formula	system	functional	remark	¹⁷O quadrupolar coupling constant C_Q [MHz]	electric field gradient asymmetry parameter
InGaZnO4 in the amorphous state	O atom (bonded to 2 In and 2 Zn; 3.12 Å from the defect) at an O vacancy holding one H (charge -1; as H on metal; the missing O was bonded to 2 Ga and 1 Zn; nearest metals Ga at 1.9 Å, Zn at 2.5 Å, Ga at 2.9 Å, Ga at 3.1 Å and In at 3.6 Å)	r²SCAN	such values missed their lab check; a learned potential made the glass; metals trap two of the electrons, and in HSE06 such forms are almost never as stable as charge +1; includes a lasting rearrangement of the glass; the sign means little, as η is near 1	2.16	0.99